compound, case, functional, remark, solution energy (taking up fluorite CeO2 and giving off monoclinic HfO2) [eV per Ce], ΔE_vac(doped) − ΔE_vac(undoped) with ΔE_vac taken as dopant-side face minus far face [eV]
unsupported (101) nanosheet comprising 6 cationic layers of t-HfO₂ (P42/nmc), "indexed on a 3.6 × 3.6 × 5.2 Å cell, bare, doped with 1 Ce for Hf per 45 Å² cell, dopants in the second cation layer", r²SCAN+rVV10, not checked against measurements; the doped film is only metastable, 0.389, 0.00